First-principles data

Compound & System & Method & Minimum N–Cu separation [Å] & Bader partial charge on the N solute [e] & Change in grain boundary normal expansion with respect to the clean boundary [Å] \\
\hline
fcc Cu Σ11 (332)[1-10] symmetric tilt GB with N at the boundary & interstitial solute, 0.83×10¹⁴ atoms/cm² & r2SCAN & 2.06 & -1.21 & 0.02 \\